tetragonal Mn₄Co₁₁Ge₅ in I4/m | r2SCAN | net spin moment: 1.35 μ_B/atom